compound, space group, theory, result
ordered CsCu3STe0.5Se0.5, Cm, PET-OMAD-S (machine-learned potential), Voigt–Reuss–Hill shear modulus 9.03 GPa; Young's modulus (Voigt–Reuss–Hill average) 23.20 GPa; largest normal-mode wavenumber at the simulation cell's Brillouin-zone center 404.5 cm-1; ΔH_mix relative to CsCu3SSe (P3m1) and CsCu3STe (P3m1) 2.592 meV per atom; Poisson's ratio (Hill) 0.284; aggregate compressional wave velocity VP 2.591 km s⁻¹
Co5 Pd1, P-3m1, MEAM (force field), Voigt–Reuss–Hill shear modulus 90.46 GPa; Young's modulus (Voigt–Reuss–Hill average) 237.9 GPa; elastic modulus C11 335.0 GPa; elastic modulus C12 152.5 GPa; elastic modulus C13 145.2 GPa; elastic modulus C33 374.6 GPa